DFT results

crystal, symmetry, case, functional, result
Ga₂B₂P₃Sb, "R3m, No. 160", -, DFT-PBEsol, isotropic aggregate VS 3.901 km/s; Debye temperature ΘD from the average sound velocity 496.6 K
CaPt2SiGe, I4mm, -, DFT-PBEsol, lowest optical-branch frequency at the BZ center (negative for an imaginary mode) 61.38 1/cm
HgGa4P4Se, R3m, on the lattice of HgGa4As4Se, DFT-r2SCAN, mean nearest-neighbour distance 2.449 Å; mean bond length between the P site and its 4 nearest neighbours 2.459 Å
InPt₂Sc, "P6₃/mmc, No. 194", -, TM, mean atomic volume 18 Å³ per atom
In₂AgLiSe₃Te, "P1, No. 1", -, DFT-PBEsol, lowest optical-branch frequency at the BZ center (negative for an imaginary mode) 36.28 1/cm
IrCsSe₂, "P6₃/mmc, No. 194", fixed CsIrS₂ cell, DFT-r2SCAN, εs 11
AlInCu₂Se₄, "I4̄, No. 82", -, DFT-HSE06, highest Γ-point phonon frequency of the simulation cell 349.0 1/cm
Ni₂SiO₄, "Fd3̄m, No. 227", "(111) plane strained biaxially by +3%, remaining dimensions unchanged", DFT-PBEsol, lowest optical-branch frequency at the BZ center (negative for an imaginary mode) 141.5 1/cm